Computed values

1. inverse Heusler CoMn2Si: r2SCAN net magnetization 0.75 μB per atom